Computed values

triclinic Ge$_2$S$_5$ [P-1, no. 2]; HSE06; computed band gap E$_g$ 2.98 eV